We ran r²SCAN on Sr$_{2}$Ir$_{4}$Ge$_{3}$As (P$\bar{4}$m2) and found that its formation enthalpy is -0.67 eV per atom.